Calculated properties

| Formula | Symmetry | Theory | Remark | Result |
|---|---|---|---|---|
| AgHg2InSe2S2 | Cm, no. 8 | PET-OMat-S (machine-learned potential) | - | shear modulus (Hill average) 13.97 GPa; Young's modulus (Hill average) 37.82 GPa; highest zone-centre vibration of the computed cell 263.1 cm⁻¹; energy of mixing from AgHg2InS4 and AgHg2InSe4 in the Cm structure 9.954 meV/atom; Poisson's ratio (Hill average) 0.354; longitudinal speed of sound in a polycrystal 3.139 km/s |
| TiVC2 | P4/mmm, no. 123 | PET-OMAD-S (machine-learned potential) | - | shear modulus (Hill average) 171.2 GPa; Young's modulus (Hill average) 419.2 GPa; highest zone-centre vibration of the computed cell 675.8 cm⁻¹; energy of mixing from TiC and VC in the Fm-3m structure -0.005 meV/atom; Poisson's ratio (Hill average) 0.225; longitudinal speed of sound in a polycrystal 9.358 km/s |
| Ga2AlBSb4 | R3m, no. 160 | PET-MAD-S 1.6 (machine-learned potential) | - | shear modulus (Hill average) 35.01 GPa; Young's modulus (Hill average) 87.18 GPa; elastic constant C11 103.4 GPa; elastic constant C12 32.23 GPa; elastic constant C13 28.59 GPa; elastic constant C33 128.8 GPa |
| MgSO4 | Cmcm | DFT (r2SCAN) | - | shear modulus (Hill average) 58.12 GPa; Young's modulus (Hill average) 140.3 GPa; highest zone-centre vibration of the computed cell 1244 cm⁻¹; Poisson's ratio (Hill average) 0.207; longitudinal speed of sound in a polycrystal 7.177 km/s; transverse speed of sound in a polycrystal 4.362 km/s |
| MgPb3SnS5 | R3m, no. 160 | PET-OMAD-S (machine-learned potential) | - | shear modulus (Hill average) 28.48 GPa; Young's modulus (Hill average) 73.39 GPa; elastic constant C11 87.02 GPa; elastic constant C12 34.75 GPa; elastic constant C13 46.91 GPa; elastic constant C33 91.42 GPa |
| TiAl7 | P2/m, no. 10 | EAM (force field) | - | shear modulus (Hill average) 22.89 GPa; Young's modulus (Hill average) 61.32 GPa; Poisson's ratio (Hill average) 0.340; longitudinal speed of sound in a polycrystal 5.685 km/s; transverse speed of sound in a polycrystal 2.802 km/s; elastic Debye temperature 365.3 K |
| CsLiS | R-3m | DFT (PBEsol) | - | shear modulus (Hill average) 3.77 GPa; Young's modulus (Hill average) 9.27 GPa; elastic constant C11 22.28 GPa; elastic constant C12 4.79 GPa; elastic constant C13 2.13 GPa |
| Hf3Mn2Pd | P4/mmm, no. 123 | SevenNet-0 (machine-learned potential) | - | shear modulus (Hill average) 36.13 GPa; Young's modulus (Hill average) 100.7 GPa; elastic constant C11 221.2 GPa; elastic constant C12 147.6 GPa; elastic constant C13 120.5 GPa; elastic constant C33 210.8 GPa |
| Y2In2GaN5 | R-3m, no. 166 | PET-OMAD-S (machine-learned potential) | - | shear modulus (Hill average) 55.14 GPa; Young's modulus (Hill average) 149.0 GPa; elastic constant C11 281.4 GPa; elastic constant C12 137.3 GPa; elastic constant C13 92.43 GPa; elastic constant C33 298.8 GPa |
| Ba2CuZnGa2 | P-6m2, no. 187 | PET-OMAD-S (machine-learned potential) | - | shear modulus (Hill average) 13.08 GPa; Young's modulus (Hill average) 35.26 GPa; elastic constant C11 62.07 GPa; elastic constant C12 37.51 GPa; elastic constant C13 26.18 GPa; elastic constant C33 50.09 GPa |
| Sc2CuSn | P4/mmm | SevenNet-0 (machine-learned potential) | doubtful: it relaxed to a cell whose proportions differ from the given one's by over 8% | shear modulus (Hill average) 13.79 GPa; Young's modulus (Hill average) 39.20 GPa; elastic constant C11 111.9 GPa; elastic constant C12 76.17 GPa; elastic constant C13 77.81 GPa; elastic constant C33 81.93 GPa |
| ScCu2YO4 | P-3m1 | PET-OMat-S (machine-learned potential) | - | shear modulus (Hill average) 51.20 GPa; Young's modulus (Hill average) 135.1 GPa; elastic constant C11 191.6 GPa; elastic constant C12 57.87 GPa; elastic constant C13 86.94 GPa; elastic constant C33 315.8 GPa |
| ordered RbIn0.5Ga0.5H2 | Amm2, no. 38 | PET-OMAD-S+D3(BJ) (machine-learned potential) | - | shear modulus (Hill average) 9.60 GPa; Young's modulus (Hill average) 24.58 GPa; Poisson's ratio (Hill average) 0.280; longitudinal speed of sound in a polycrystal 2.887 km/s; transverse speed of sound in a polycrystal 1.595 km/s; elastic Debye temperature 195.7 K |
| Hg7S6Se | R3m, no. 160 | DFT (PBEsol) | - | shear modulus (Hill average) 15.43 GPa; Young's modulus (Hill average) 42.56 GPa; elastic constant C11 85.15 GPa; elastic constant C12 48.05 GPa; elastic constant C13 42.77 GPa; elastic constant C33 91.53 GPa |
| MgAl2Se4 | I-42m, no. 121 | DFT (r2SCAN) | - | shear modulus (Hill average) 20.87 GPa; Young's modulus (Hill average) 53.61 GPa; elastic constant C11 63.75 GPa; elastic constant C12 46.98 GPa; elastic constant C13 26.15 GPa |
| Mn4Pd4BiSb3 | P-43m, no. 215 | PET-OMat-S (machine-learned potential) | - | shear modulus (Hill average) 30.12 GPa; Young's modulus (Hill average) 81.36 GPa; elastic constant C11 119.5 GPa; elastic constant C12 76.26 GPa; elastic constant C44 37.59 GPa; Poisson's ratio (Hill average) 0.350 |
| ordered ZrTa0.5Nb2.5Se6 | P1, no. 1 | MACE-MPA-0+D3(BJ) (machine-learned potential) | - | shear modulus (Hill average) 25.06 GPa; Young's modulus (Hill average) 64.61 GPa; Poisson's ratio (Hill average) 0.289; longitudinal speed of sound in a polycrystal 3.634 km/s; transverse speed of sound in a polycrystal 1.979 km/s; elastic Debye temperature 231.0 K |
| ordered Ta2.5Nb1.5Pt | Amm2, no. 38 | PET-MAD-S 1.6 (machine-learned potential) | - | shear modulus (Hill average) 55.50 GPa; Young's modulus (Hill average) 149.4 GPa; highest zone-centre vibration of the computed cell 206.3 cm⁻¹; energy of mixing from Ta4Pt and Nb4Pt in the Fmmm structure -4.969 meV/atom; Poisson's ratio (Hill average) 0.346; longitudinal speed of sound in a polycrystal 3.960 km/s |
| ordered RaSr0.5Ca0.5Br4 | C2/m, no. 12 | DFT (PBEsol) | - | shear modulus (Hill average) 6.86 GPa; Young's modulus (Hill average) 19.11 GPa; highest zone-centre vibration of the computed cell 155.6 cm⁻¹; energy of mixing from RaSrBr4 and RaCaBr4 in the R-3m structure 1.258 meV/atom; Poisson's ratio (Hill average) 0.392; longitudinal speed of sound in a polycrystal 2.828 km/s |
| Hf2Au3 | P4/nmm, no. 129 | MACE-MPA-0 (machine-learned potential) | - | shear modulus (Hill average) 38.24 GPa; Young's modulus (Hill average) 106.1 GPa; elastic constant C11 164.7 GPa; elastic constant C12 153.2 GPa; elastic constant C13 133.0 GPa; elastic constant C33 264.0 GPa |
| AgCuHgSiSe4 | I-4, no. 82 | DFT (PBEsol) | - | shear modulus (Hill average) 19.32 GPa; Young's modulus (Hill average) 52.62 GPa; elastic constant C11 81.95 GPa; elastic constant C12 56.06 GPa; elastic constant C13 55.68 GPa; elastic constant C33 74.35 GPa |
| LuInTe2 | R3m, no. 160 | PET-OMAD-S (machine-learned potential) | - | shear modulus (Hill average) 14.60 GPa; Young's modulus (Hill average) 37.57 GPa; elastic constant C11 37.13 GPa; elastic constant C12 17.65 GPa; elastic constant C13 26.40 GPa; elastic constant C33 66.18 GPa |
| CuNiSb | P4/nmm, no. 129 | PET-OMat-S (machine-learned potential) | - | shear modulus (Hill average) 40.20 GPa; Young's modulus (Hill average) 106.5 GPa; elastic constant C11 145.4 GPa; elastic constant C12 53.77 GPa; elastic constant C13 83.84 GPa; elastic constant C33 200.9 GPa |
| chalcopyrite CdSnP2 | I-42d | DFT (PBEsol) | - | shear modulus (Hill average) 30.16 GPa; Young's modulus (Hill average) 78.34 GPa; elastic constant C11 91.06 GPa; elastic constant C12 51.70 GPa; elastic constant C13 52.25 GPa |
| LaRu2Sb2 | I4/mmm | PET-OMat-S (machine-learned potential) | - | shear modulus (Hill average) 43.62 GPa; Young's modulus (Hill average) 114.2 GPa; elastic constant C11 160.5 GPa; elastic constant C12 90.85 GPa; elastic constant C13 63.78 GPa; elastic constant C33 148.0 GPa |
| ordered KMg0.5Zn0.5F3 | Fm-3m, no. 225 | PET-OMAD-S (machine-learned potential) | - | shear modulus (Hill average) 39.78 GPa; Young's modulus (Hill average) 101.3 GPa; highest zone-centre vibration of the computed cell 511.5 cm⁻¹; energy of mixing from KZnF3 and KMgF3 in the Pm-3m structure 2.437 meV/atom; Poisson's ratio (Hill average) 0.273; longitudinal speed of sound in a polycrystal 5.953 km/s |
| FrMgI3 | P63/mmc | PET-MAD-S 1.6+D3(BJ) (machine-learned potential) | - | shear modulus (Hill average) 6.98 GPa; Young's modulus (Hill average) 17.97 GPa; elastic constant C11 27.70 GPa; elastic constant C12 8.84 GPa; elastic constant C13 4.47 GPa; elastic constant C33 35.69 GPa |
| Mg2AgGaSe4 | I-42m, no. 121 | SevenNet-0+D3(BJ) (machine-learned potential) | - | shear modulus (Hill average) 13.87 GPa; Young's modulus (Hill average) 38.11 GPa; elastic constant C11 62.62 GPa; elastic constant C12 45.28 GPa; elastic constant C13 45.15 GPa; elastic constant C33 58.82 GPa |
| Ga2Al2As3P | Cmm2 | DFT (PBEsol) | - | shear modulus (Hill average) 42.93 GPa; Young's modulus (Hill average) 108.0 GPa; Poisson's ratio (Hill average) 0.258; Vickers hardness (empirical estimate) 6.482 GPa; longitudinal speed of sound in a polycrystal 5.593 km/s |
| Mn2FeSn | F-43m, no. 216 | PET-OMat-S (machine-learned potential) | - | shear modulus (Hill average) 54.08 GPa; Young's modulus (Hill average) 140.2 GPa; elastic constant C11 148.2 GPa; elastic constant C12 97.74 GPa; elastic constant C44 89.58 GPa; Poisson's ratio (Hill average) 0.296 |
| ordered Ba0.5Sr0.5Fe2PAs | Amm2, no. 38 | PET-OMat-S (machine-learned potential) | - | shear modulus (Hill average) 44.86 GPa; Young's modulus (Hill average) 112.3 GPa; highest zone-centre vibration of the computed cell 396.8 cm⁻¹; energy of mixing from SrFe2PAs and BaFe2PAs in the I4mm structure 9.417 meV/atom; Poisson's ratio (Hill average) 0.252; longitudinal speed of sound in a polycrystal 4.750 km/s |
| ordered Ba0.25Sr0.5Ca0.25S | Cmmm, no. 65 | SevenNet-l3i5 (machine-learned potential) | - | shear modulus (Hill average) 25.97 GPa; Young's modulus (Hill average) 66.03 GPa; highest zone-centre vibration of the computed cell 245.4 cm⁻¹; energy of mixing from Sr3CaS4 and Ba3CaS4 in the Cmmm structure -2.966 meV/atom; Poisson's ratio (Hill average) 0.271; longitudinal speed of sound in a polycrystal 4.825 km/s |